Computed values

Q: What does DFT-r2SCAN give for a near-interfacial dangling bond on a C atom that replaces a top-layer Si and bonds to three other C atoms in SiO₂-covered polar-face 4H-SiC (model 4) (0.9 Å into the 4H-SiC from interface 1, the Si face, (0001), of 4H-SiC against SiO2, total charge -1, reaction: C-H → bare C + H in a nearby bond) (remark: one path at one site in one model; the bonds that change differ from those named; the products have a lower arrangement; the same calculation in HSE06 missed its lab check)?
A: The energy of the final state relative to the neutral passivated site alone and an electron at the conduction edge of 4H-SiC is 3.68 eV.